trigonal Al2BP2As (P3m1, No. 156), Si substitutional on As (next to 4 Al), 1 in 8 by PBEsol (remark: doubtful: the moment doesn't fit the electron count, so bands are partly filled on this k-mesh) => net spin moment of the cell 0.556 μB, largest spin moment on one atom 0.089 μB